[HSE] ZnGaInO4 (P2/m), pair made of Al substituting for Ga and the F interstitial, atomically ordered alloy (remark: Al_Ga–F_i can rearrange into a lower defect): transition level ε(0/−1) measured from the VBM = 0.97 eV, transition level ε(0/−1) measured down from the CBM = 2.01 eV